Compound	Space group	Theory	Result
EuCu2Ge2	I4/mmm	r2SCAN meta-GGA	interband imaginary permittivity ε″ at 3 eV 11; interband imaginary permittivity ε″ at 5 eV 8.4
Ti4SnGeN2	P-6m2	r2SCAN meta-GGA	main component V_zz of the EFG tensor at N 0.04 ×10²¹ V/m²
MgMnGaO4	P4122	r2SCAN+U	bulk modulus B 179 GPa
Rb2NpZrO6	Fm-3m	r2SCAN meta-GGA	Np spin moment magnitude (with SOC) 0.96 Bohr magnetons
MgGaF5	Immm	r2SCAN shifted to the HSE06 gap	refractive index along the a axis at 589 nm 1.40; refractive index along the b axis at 589 nm 1.40; refractive index for 589 nm light polarised parallel to the c-axis 1.39
TiNbAl	Pnma	r2SCAN meta-GGA	Drude plasma energy ħΩ_p 2.36 eV; r.m.s. Fermi speed 2.13 ×10⁵ m/s; λ × ρ_0 20.0 ×10⁻¹⁶ Ω m²; ħω_p,min 2.13 eV; maximum plasma frequency 2.60 eV; resistivity scaling figure of merit ρλ for the best axis 17.5 ×10⁻¹⁶ Ω m²
C10H19Br2N3	P21	r2SCAN+rVV10	average volume per atom 10 Å³ per atom
C17H13NOS2	P-1	HSE06 hybrid DFT	calculated smallest direct gap 2.63 eV; calculated band gap including spin-orbit coupling 2.50 eV
YRuSn	P-62m	r2SCAN meta-GGA	Y 4d orbital occupancy per atom 2.0; Y 4d-band center vs. E_F (occupied states) -2.15 eV; Ru 4d orbital occupancy per atom 7.6; Ru 4d-band center vs. E_F (occupied states) -1.66 eV; Sn 5s orbital occupancy per atom 1.3; Sn 5s-band center vs. E_F (occupied states) -7.77 eV
SrPt2GaSn	P21/m	r2SCAN meta-GGA	reflectivity at 450 nm 51 %; reflectivity at 550 nm 61 %; reflectivity at 633 nm 66 %; reflectivity at 650 nm 65 %
BaY2PdO5	P4/mbm	r2SCAN shifted to the HSE06 gap	photon energy at which the direct absorption coefficient reaches 1 μm⁻¹ 4.10 eV; calculated onset–gap separation (E_onset − E_gap) 0.20 eV; photon energy at which the direct absorption coefficient reaches 10 μm⁻¹ 5.01 eV; linear absorption coefficient (direct transitions, 589 nm) 0.00 per μm; ideal PCE at 0.5 μm absorber thickness (direct transitions only) 0.0 %
K3Mn2Cl7	I4/mmm	HSE06 hybrid DFT	largest magnitude of the magnetisation integrated over one Mn-centred atomic sphere 4.43 Bohr magnetons